Simulation summary

formula  symmetry  functional  net magnetization [μB per atom]
MnCuSeBr  P4/nmm  GGA-PBE  0.00
CsVO2F2  Amm2  r²SCAN  0.00
Zn3Fe3O8  R-3m  r²SCAN+U  0.29
PtIrKB2  Fdd2  GGA-PBE  0.00
Sn2TiS4  Pbam  r²SCAN+rVV10  0.00
Zr6BeI12  R-3  r²SCAN+rVV10  0.00
BeIr5Mg2B2  P4/mbm  GGA-PBE  0.00
TaCI  Pmmn  r²SCAN+rVV10  0.00
OsWB  C2/m  r²SCAN  0.00
FeO2H  R-3m  r²SCAN  0.00
Ta8ZrTe  P4/nmm  GGA-PBE  0.00
ReVCl6  Fm-3m  r²SCAN+rVV10  0.00